Simulation summary

LAK on r²SCAN geometries gives a Ga atom (bonded to 4 O; 3.77 Å from the defect) at an O vacancy holding two H (charge 0; as two H on metals; the missing O was bonded to 1 Ga and 3 Zn; nearest metals Ga at 1.6 Å, Zn at 2.1 Å, Zn at 2.2 Å, Zn at 3.0 Å and Zn at 3.5 Å) in amorphous Ga-Zn oxide (Ga:Zn = 1:5) (remark: such values missed their lab check; a learned potential made the glass; includes a lasting rearrangement of the glass) a ⁷¹Ga quadrupolar coupling constant C_Q of 16.1 MHz.
LAK on r²SCAN geometries predicts that a Ga atom (with a share of the trapped electrons; neighbours O at 1.83, 1.89 and 1.90 Å; nearest metal Zn at 2.58 Å; 1.59 Å from the defect) at an O vacancy (charge 0; the missing O was bonded to 1 Ga and 2 Zn; nearest metals Zn at 1.3 Å, Ga at 1.6 Å, Zn at 1.7 Å, Zn at 3.4 Å and Ga at 3.5 Å) in amorphous GaZnO_x (Ga/Zn = 1/2) (remark: such values missed their lab check; a learned potential made the glass) has a ⁷¹Ga quadrupolar coupling constant C_Q of 11.4 MHz and an EFG asymmetry parameter η of 0.63.
LAK on r²SCAN geometries gives a Ga atom (bonded to 5 O; 3.61 Å from the defect) at interstitial H (charge -1; as a hydroxyl; nearest metals Ga at 2.5 Å, Ga at 2.6 Å, In at 2.8 Å, Ga at 2.8 Å and Ga at 3.6 Å) in a-InGaZnO (In:Ga:Zn = 1:4:1) (remark: such values missed their lab check; a learned potential made the glass; metals trap two of the electrons, and in HSE06 such forms are almost never as stable as charge +1) a ⁷¹Ga quadrupolar coupling constant C_Q of 19.5 MHz.
LAK on r²SCAN geometries gives a Ga atom (bonded to 4 O; 3.19 Å from the defect) at an O vacancy holding two H (charge +2; as one H on metal and a hydroxyl; the missing O was bonded to 3 Ga; nearest metals Ga at 1.8 Å, Ga at 2.0 Å, Ga at 2.2 Å, Ga at 3.1 Å and Zn at 3.6 Å) in amorphous Ga-Zn oxide (Ga:Zn = 5:1) (remark: such values missed their lab check; a learned potential made the glass; the sign means little, as η is near 1) a ⁷¹Ga quadrupolar coupling constant C_Q of 17.9 MHz.
HSE06 on r²SCAN geometries predicts that a Ga atom (bonded to 4 O; 2.62 Å from the defect) at an O vacancy holding two H (charge 0; as two H on metals; the missing O was bonded to 3 Ga; nearest metals Ga at 1.9 Å, Ga at 2.3 Å, Ga at 2.7 Å, Ga at 3.0 Å and Ga at 3.3 Å) in amorphous InGaO_x (In/Ga = 1/2) (remark: such values missed their lab check; a learned potential made the glass; includes a lasting rearrangement of the glass; the sign means little, as η is near 1) has a ⁷¹Ga quadrupolar coupling constant C_Q of -19.5 MHz.
LAK on r²SCAN geometries predicts that a Ga atom (bonded to 5 O; 3.72 Å from the defect) at an O vacancy holding two H (charge 0; as two H on metals; the missing O was bonded to 3 Ga; nearest metals Ga at 1.9 Å, Ga at 1.9 Å, Ga at 2.1 Å, Ga at 3.1 Å and Ga at 3.6 Å) in amorphous In-Ga oxide (In:Ga = 1:5) (remark: such values missed their lab check; a learned potential made the glass; the sign means little, as η is near 1) has a ⁷¹Ga quadrupolar coupling constant C_Q of 9.3 MHz.
LAK on r²SCAN geometries gives a Ga atom (with a share of the trapped electrons; neighbours O at 1.85, 1.90 and 1.94 Å; H at 1.94 Å; nearest metal Ga at 2.45 Å; 1.68 Å from the defect) at an O vacancy holding one H (charge -1; as H on metal; the missing O was bonded to 3 Ga; nearest metals Ga at 1.7 Å, Ga at 1.8 Å, Ga at 2.2 Å, Zn at 2.9 Å and Ga at 3.1 Å) in amorphous GaZnO_x (Ga/Zn = 2/1) (remark: such values missed their lab check; a learned potential made the glass; metals trap two of the electrons) a ⁷¹Ga quadrupolar coupling constant C_Q of -24.5 MHz and an EFG asymmetry parameter η of 0.44.
DFT (r2SCAN) gives a Ga atom (bonded to 4 O at 1.83 to 1.88 Å) (the lower in coupling of 2 such) in non-crystalline Ga2O3 (pristine, quenched model 6) (remark: such values missed their lab check; a learned potential made the glass) a ⁷¹Ga quadrupolar coupling constant C_Q of 8.2 MHz and an EFG asymmetry parameter η of 0.47.
DFT (r2SCAN) predicts that a Ga atom (bonded to 4 O; 2.49 Å from the defect) at interstitial H (charge -1; as a hydroxyl; nearest metals Ga at 2.4 Å, Ga at 2.5 Å, In at 2.6 Å, Ga at 2.8 Å and In at 3.2 Å) in a-InGaZnO (In:Ga:Zn = 2:3:1) (remark: such values missed their lab check; a learned potential made the glass; the structure isn't a minimum in HSE06; metals trap two of the electrons, and in HSE06 such forms are almost never as stable as charge +1) has a ⁷¹Ga quadrupolar coupling constant C_Q of 23.8 MHz and an EFG asymmetry parameter η of 0.40.
LAK on r²SCAN geometries predicts that a Ga atom (bonded to 4 O; 3.17 Å from the defect) at an O vacancy (charge +2; the missing O was bonded to 3 In and 1 Ga; nearest metals In at 2.4 Å, In at 2.5 Å, Ga at 2.7 Å, In at 2.7 Å and Ga at 3.2 Å) in amorphous InGaO_x (In/Ga = 1/1) (remark: such values missed their lab check; a learned potential made the glass; the structure isn't a minimum in HSE06) has a ⁷¹Ga quadrupolar coupling constant C_Q of 10.3 MHz.
HSE06 on r²SCAN geometries predicts that a Ga atom (bonded to 4 O; 3.07 Å from the defect) at interstitial H (charge -1; as a hydroxyl; nearest metals Zn at 2.4 Å, Ga at 2.4 Å, Zn at 2.4 Å, Zn at 2.7 Å and Ga at 3.1 Å) in amorphous In-Ga-Zn oxide (In:Ga:Zn = 2:1:3) (remark: such values missed their lab check; a learned potential made the glass; it may ionize in a larger cell; metals trap two of the electrons, and in HSE06 such forms are almost never as stable as charge +1) has a ⁷¹Ga quadrupolar coupling constant C_Q of 12.7 MHz.
HSE06 on r²SCAN geometries predicts that a Ga atom (bonded to 4 O; to 5 O without the defect; 3.91 Å from the defect) at an O vacancy (charge 0; the missing O was bonded to 2 In and 2 Zn; nearest metals In at 1.6 Å, In at 1.8 Å, Zn at 2.3 Å, Zn at 2.5 Å and Zn at 3.2 Å) in a-InGaZnO (In:Ga:Zn = 3:1:1) (remark: such values missed their lab check; a learned potential made the glass; includes a lasting rearrangement of the glass) has a ⁷¹Ga quadrupolar coupling constant C_Q of -28.1 MHz.
LAK on r²SCAN geometries predicts that a Ga atom (bonded to 5 O and 1 H; to 5 O without the defect; 2.15 Å from the defect) at an O vacancy holding two H (charge +2; as one H on metal and a hydroxyl; the missing O was bonded to 1 Ga and 3 Zn; nearest metals Zn at 1.8 Å, Zn at 1.9 Å, Ga at 2.2 Å, Zn at 2.9 Å and Ga at 3.3 Å) in amorphous In-Ga-Zn oxide (In:Ga:Zn = 1:3:2) (remark: such values missed their lab check; a learned potential made the glass) has a ⁷¹Ga quadrupolar coupling constant C_Q of 31.6 MHz.
DFT (r2SCAN) predicts that a Ga atom (with a share of the trapped electrons; neighbours O at 1.88, 1.90 and 1.94 Å; H at 1.96 Å; nearest metal In at 2.74 Å; 1.61 Å from the defect) at an O vacancy holding one H (charge -1; as H on metal; the missing O was bonded to 2 In and 2 Ga; nearest metals Ga at 1.6 Å, In at 2.1 Å, Ga at 2.2 Å, In at 2.8 Å and Zn at 3.4 Å) in a-InGaZnO (In:Ga:Zn = 3:2:1) (remark: such values missed their lab check; a learned potential made the glass; it may ionize in a larger cell; metals trap two of the electrons, and in HSE06 such forms are almost never as stable as charge +1; the sign means little, as η is near 1) has a ⁷¹Ga quadrupolar coupling constant C_Q of -20.8 MHz and an EFG asymmetry parameter η of 0.90.
LAK on r²SCAN geometries gives a Ga atom (bonded to 4 O; 3.90 Å from the defect) at an O vacancy (charge +2; the missing O was bonded to 2 Ga and 1 Zn; nearest metals Zn at 1.6 Å, Ga at 2.2 Å, Ga at 2.6 Å, Zn at 3.2 Å and Ga at 3.3 Å) in amorphous GaZnO_x (Ga/Zn = 1/1) (remark: such values missed their lab check; a learned potential made the glass; includes a lasting rearrangement of the glass; the sign means little, as η is near 1) a ⁷¹Ga quadrupolar coupling constant C_Q of -13.5 MHz.
DFT (r2SCAN) gives a Ga atom (bonded to 4 O at 1.83 to 1.93 Å) in amorphous In-Ga-Zn oxide (In:Ga:Zn = 1:3:6) (defect-free, quenched sample 7) (remark: such values missed their lab check; a learned potential made the glass) a ⁷¹Ga quadrupolar coupling constant C_Q of 17.0 MHz and an EFG asymmetry parameter η of 0.37.
HSE06 on r²SCAN geometries gives a Ga atom (bonded to 4 O at 1.82 to 1.95 Å) in amorphous In-Ga oxide (In:Ga = 3:1) (defect-free, quenched sample 7) (remark: such values missed their lab check; a learned potential made the glass) a ⁷¹Ga quadrupolar coupling constant C_Q of 24.6 MHz.